Computed values

(10-10)-oriented Ti2Cu3Al surface (No. 194), film thickness 4.3 Å by DFT (PBEsol) → surface energy 2.0 J/m²